DFT results

tetragonal SnO, defect pair of H in an interstitial position and a F-for-O substitution, charge 0, C2 symmetry, nearly C2v
functional: PBEsol at r²SCAN's lattice
mean distance from H to 2 Sn neighbours (for the defect's H): 1.945 Å
mean distance from F to 2 Sn neighbours (for the defect's F): 2.156 Å